DFT results

hexagonal yttrium disilicide, In dopant on an Y site, 1 in 8; AM05 (remark: doubtful: it includes the strain energy of another functional's geometry); substitution energy: 3.57 eV
Ba2 N3 V1 [Cmcm], C dopant on a N site (6-fold site), 1 in 18; PBEsol; substitution energy: 3.34 eV